1. amorphous In-Zn mixed oxide with a molar In-to-Zn ratio of 2:1, H atom (neighbours Zn at 1.61 Å (which has 3 O), Zn at 1.66 Å (3 O); nearest O at 2.54 and 2.55 Å) at an O vacancy holding one H (charge 0; as H on metal; the missing O was bonded to 2 In and 2 Zn; nearest metals Zn at 1.8 Å, Zn at 2.1 Å, In at 2.5 Å, In at 2.8 Å and In at 3.1 Å): DFT-r2SCAN (remark: not checked against measurements; a learned potential made the glass; it may ionize in a larger cell; this form is never the stable one in HSE06) ¹H a<sub>iso</sub> 37.7 MHz, principal value of A(¹H) with the smallest magnitude 35.6 MHz, second-strongest principal hyperfine coupling to the hydrogen-1 nucleus 35.9 MHz, ¹H A-tensor principal value (largest by absolute value) 41.6 MHz